First-principles data

With r²SCAN, we obtain for an O atom (bonded to 1 Ga and 3 Zn; 3.02 Å from the defect) at interstitial H (charge -1; as H on metal; nearest metals Zn at 1.6 Å, Ga at 1.8 Å, Ga at 2.7 Å, In at 3.1 Å and Ga at 3.3 Å) in am-InGaZnO4 (remark: not checked against measurements; a learned potential made the glass; usually not the lowest form at this charge; without the cell's charged background, about 0.2 eV higher per unit of positive charge; with the core hole its sign may differ) an initial-state ΔBE(O 1s) vs. the O mean in the defect-free film of 0.20 eV and an initial-state O 1s core-level binding energy shift relative to the same atom in the defect-free structure of -0.07 eV.

With r²SCAN, we obtain for an O atom (bonded to 2 Ga and 1 Zn; 3.87 Å from the defect) at interstitial H (charge -1; as a hydroxyl; nearest metals In at 2.6 Å, Ga at 2.6 Å, In at 2.6 Å, Ga at 2.9 Å and Ga at 3.3 Å) in amorphous In-Ga-Zn oxide (In:Ga:Zn = 1:2:1) (remark: not checked against measurements; a learned potential made the glass; metals trap two of the electrons, and in HSE06 such forms are almost never as stable as charge +1; includes a lasting rearrangement of the glass; without the cell's charged background, about 0.2 eV higher per unit of positive charge; with the core hole its sign may differ) an initial-state ΔBE(O 1s) vs. the O mean in the defect-free film of 0.39 eV and an initial-state O 1s core-level binding energy shift relative to the same atom in the defect-free structure of 0.03 eV.